At the HSE06 on r2SCAN geometries level, a Zn atom (bonded to 5 O at 1.89 to 2.40 Å) in amorphous In-Zn oxide (In:Zn = 1:2) (defect-free, quenched sample 4) (remark: such values missed their lab check; a learned potential made the glass) shows a ⁶⁷Zn NMR quadrupolar coupling parameter C_Q of -30.1 MHz.
At the HSE06 on r2SCAN geometries level, a Zn atom (bonded to 3 O at 1.88 to 1.95 Å) in a-GaZnO (Ga:Zn = 1:2) (pristine, quenched model 4) (remark: such values missed their lab check; a learned potential made the glass) shows a ⁶⁷Zn NMR quadrupolar coupling parameter C_Q of 52.7 MHz.
At the HSE06 on r2SCAN geometries level, a Zn atom (bonded to 4 O at 1.93 to 1.99 Å) (the higher in coupling of 2 such) in a-InZnO (In:Zn = 1:5) (pristine, quenched model 4) (remark: such values missed their lab check; a learned potential made the glass) shows a ⁶⁷Zn NMR quadrupolar coupling parameter C_Q of 12.4 MHz.
At the LAK on r2SCAN geometries level, a Zn atom (bonded to 3 O; 3.54 Å from the defect) at interstitial H (charge -1; as a hydroxyl; nearest metals Zn at 2.5 Å, Zn at 2.5 Å, Zn at 2.6 Å, Zn at 2.6 Å and Zn at 2.9 Å) in a-GaZnO (Ga:Zn = 1:5) (remark: such values missed their lab check; a learned potential made the glass; it may ionize in a larger cell; metals trap two of the electrons, and in HSE06 such forms are almost never as stable as charge +1; includes a lasting rearrangement of the glass) shows a ⁶⁷Zn NMR quadrupolar coupling parameter C_Q of 13.9 MHz.
At the LAK on r2SCAN geometries level, a Zn atom (bonded to 4 O and 1 H; to 4 O without the defect; 1.86 Å from the defect) at interstitial H (charge -1; as H on metal; nearest metals Zn at 1.7 Å, Zn at 1.9 Å, Zn at 2.5 Å, Zn at 2.8 Å and Zn at 3.1 Å) in amorphous multicomponent oxide with In, Ga and Zn cations in a mole ratio of 2:1:3 (remark: such values missed their lab check; a learned potential made the glass; usually not the lowest form at this charge; includes a lasting rearrangement of the glass) shows a ⁶⁷Zn NMR quadrupolar coupling parameter C_Q of 18.2 MHz.
According to r2SCAN meta-GGA, a Zn atom (bonded to 3 O; to 4 O without the defect; 1.36 Å from the defect) at an O vacancy with one H 4.2 Å away (charge -1; as H on metal; the missing O was bonded to 1 Ga and 3 Zn; the metals nearest to the vacant site are Zn at 1.4 Å, Zn at 1.4 Å, Zn at 1.6 Å, Zn at 3.4 Å and Zn at 3.4 Å) in amorphous multicomponent oxide with In, Ga and Zn cations in a mole ratio of 1:3:6 (remark: such values missed their lab check; a learned potential made the glass; metals trap two of the electrons, and in HSE06 such forms are almost never as stable as charge +1) has a ⁶⁷Zn NMR quadrupolar coupling parameter C_Q of 13.3 MHz and an EFG tensor asymmetry of 0.70.